First-principles data

rhombohedral Nb6V (R-3, rhombohedral), +1.5% biaxial strain in (0001), no Poisson relaxation / DFT-r2SCAN / density of states within about 0.2 eV of the Fermi level 1.504 states/eV per atom / energy relative to the unstrained cell 8.524 meV/atom / mean in-plane stress, positive in tension 5.205 GPa
monoclinic Bi2Te3O10 (C2/c, monoclinic), biaxial ε∥ = -2.25%, (001) plane / DFT-HSE06 / calculated band gap 3.87 eV
tetragonal BeZn4S3Se2 (I-4m2, tetragonal) / DFT-r2SCAN / electron effective mass 0.20 m_e
orthorhombic SnSi4C3Ge2 (Imm2, orthorhombic), biaxial ε∥ = -0.5%, (100) plane / rev-vdW-DF2 / volume 16.0 Å³/atom
YSc3In2N6 (Amm2), -1.2% biaxial strain in the (001) plane / DFT-PBEsol (remark: doubtful: two programs disagree under PBEsol) / hole mass (harmonic mean over directions) 0.657 m_e
ScHf2NbO8 (I-4m2) / MACE-MPA-0+D3(BJ) (machine-learned potential) / volume 13.1 Å³/atom
monoclinic FrK2AgAu2P2 (C2/m, monoclinic) / DFT-r2SCAN / volume 28.3 Å³/atom
rhombohedral HgMg4Se2Te3 (R3m, rhombohedral) / PBE0 / calculated smallest direct gap 2.216 eV
tetragonal In2Al2NAs3 (P-4m2, tetragonal) / DFT (LDA) / volume 21.6 Å³/atom
Ag2ZnAsSeS3 (Cm), Cm order with 50% unlike pairs / DFT-r2SCAN (remark: doubtful: the gap is so narrow that the bands may be crossed or inverted) / calculated band gap 0.07 eV
rhombohedral Cd2Pb3S3Se2 (R-3m, rhombohedral) / DFT-r2SCAN / volume 25.1 Å³/atom
monoclinic Sn3Si3N8 (C2, monoclinic), +1% axial strain in the [001] direction / DFT-PBEsol / electron effective mass 0.25 m_e